First-principles data

a-InGaZnO4 at a low density of 4.75 g/cm³, O atom (neighbours Zn at 1.89 Å (which has 4 O), In at 2.06 Å (5 O), In at 2.10 Å (5 O)), defect-free, quenched sample 5, 1 eV broadening, energy scale calibrated to ZnO's measured peak
functional: LAK with a full core hole on r²SCAN geometries
remark: not checked against measurements; a learned potential made the glass
O K-edge σ_abs at peak 1 of 4: 0.90 Mb
O K-edge XANES peak height (absolute cross section, 2nd of 4 peaks): 0.74 Mb
absolute height of the 3rd of 4 oxygen K-edge absorption peaks: 0.68 Mb
photoabsorption cross-section σ at O K-edge peak 4 of 4: 0.39 Mb